Calculated properties

r2SCAN ΔSCF on r2SCAN+rVV10 geometries gives a C atom (in C2H6N; bonded to 3 H and N; one of 2 alike) of the adsorbed product of the step SiMe3(NMe2) → SiMe3* + NMe2* on InP(110) (clean surface) (coverage 0.68 per nm²) (remark: its lab check passed, but had no case like this; the product may have lower forms) a core-level C 1s binding energy (from the vacuum level of the adsorbate-free surface, calibrated to one measured line) of 289.59 eV.